Calculated properties

asymmetric 40.5° grain boundary (5 -14 3)/(-5 -13 6) (Σ23) in fcc Ir / r²SCAN / maximum interstitial hole radius, hole centre to nearest atom centre: 2.27 Å
(30$\bar{3}$4) twin plane in WC-type WC / r²SCAN (remark: a lower structure may exist) / distance from the center of the largest interstitial hole to the nearest nucleus: 2.01 Å
antiphase boundary on (1 1 1) with displacement vector 1/2[1 -1 0] in L12 Al3Sc / r²SCAN / maximum interstitial hole radius, hole centre to nearest atom centre: 2.07 Å
Σ11 (77-1)/(-5-57)[1-10] asymmetric tilt grain boundary in diamond-cubic Ge / r²SCAN (remark: a lower structure may exist; may depend on the cell's size) / distance from the center of the largest interstitial hole to the nearest nucleus: 2.83 Å